LAK ΔSCF on r2SCAN geometries predicts that an O atom (neighbours Ga at 1.86 Å (which has 4 O), Zn at 1.98 Å (4 O), Zn at 2.24 Å (4 O), In at 2.25 Å (5 O); 2.43 Å from the defect) at an O vacancy (charge +2; the missing O was bonded to 2 In, 1 Ga and 1 Zn; nearest metals Ga at 2.1 Å, In at 2.4 Å, Zn at 2.6 Å, In at 2.8 Å and Zn at 3.2 Å) in InGaZnO4 with an amorphous structure (remark: not checked against measurements; a learned potential made the glass; includes a lasting rearrangement of the glass; without the cell's charged background, about 0.2 eV higher per unit of positive charge) has an O 1s core-level binding energy shift relative to the O average in the defect-free film of 0.66 eV. HSE06 ΔSCF predicts that an O atom (bonded to 1 H at 1.00 Å, 1 Ga at 1.87 Å and 1 Zn at 1.97 Å; bonded to the added H; 2.5 Å into the amorphous In3GaZn2O8 from the interface) at an O vacancy with added 2 H (charge +4; 0.3 Å into the amorphous In3GaZn2O8 from the interface) in a stack of amorphous In3GaZn2O8 capped with amorphous Al2O3 (remark: atoms' shifts narrowly missed their lab check; one small model of the interface; includes a wider rearrangement of the stack; the passivant doesn't stay bonded at the defect; a lower structure may be missing) has a defect-induced shift in the O 1s binding energy of the same atom of 2.02 eV. PBEsol ΔSCF on r2SCAN+rVV10 geometries gives an O atom (in C4H10AlO4; bonded to O and Al) of the adsorbed product of the step O-AlMe(OiPr)* + O3 → O-Al(OiPr)(OOOMe)* (earlier: AlMe2(OiPr) monomer binds at O-H and loses Me as CH4) on (101)-oriented α-cristobalite SiO2 with a single-silanol surface concentration of 4.9 × 10¹⁴ cm⁻² (adsorbed at an areal density of 0.61/nm²) (remark: not checked against measurements; the product may have lower forms; less sure, as electrons probably drifted into a level that the hole pulls down) an O 1s binding energy shift relative to O bonded to O in gas-phase O3 of -3.25 eV. PBEsol ΔSCF on r2SCAN geometries gives an O atom (bonded to 1 Al at 2.00 Å, 2 W at 2.12 to 2.33 Å and 1 Hf at 2.28 Å; bonded to the added Al; 1.8 Å into the monoclinic HfO2(010) from the electrode's outer plane) at Al on Hf's site (3.0 Å into the monoclinic HfO2(010) from the electrode's outer plane) in a stack of metal-insulator-metal stack (monoclinic HfO2(010), W(110) electrodes, O excess of 5.6 atoms/nm²) (remark: atoms' shifts narrowly missed their lab check; one small model of the interface; the shift's zero is unsure by a few tenths of an eV) an O 1s BE shift (zero at the mean line of defect-free monoclinic HfO2(010), 3–5.5 Å from the metal) of -0.39 eV, an O 1s initial-state BE shift relative to the average for atoms between 3 and 5.5 Å from the metal in pristine monoclinic HfO2(010) of 0.26 eV and a final-state term of ΔE_B(O 1s) relative to the mean E_B at 3–5.5 Å from the metal in defect-free monoclinic HfO2(010) of -0.65 eV.